Computed values

With r²SCAN on HSE06 geometries, we obtain for the Ti-N pair (Ti_Zr–N_O) in m-ZrO2 (charge +2, spin 1/2, on the O site with 3 Zr at a mean 2.09 Å, about C1 symmetry, nucleus: Zr with 7 O at 2.07 to 2.28 Å, 3.12 Å from the atom with the most spin) (remark: not checked against measurements) a ⁹¹Zr quadrupole coupling constant C_Q of -40.2 MHz.
With r²SCAN on HSE06 geometries, we obtain for the W-Al pair (W_Hf–Al_Hf) in ordered Hf0.5Zr0.5O2 (Pc, No. 7) (polar orthorhombic phase, Hf and Zr in alternate (001) planes, charge -2, spin 3/2, about C1 symmetry, nucleus: Zr with 7 O at 2.04 to 2.24 Å, 3.39 Å from the atom with the most spin) (remark: not checked against measurements) a ⁹¹Zr quadrupole coupling constant C_Q of 15.9 MHz.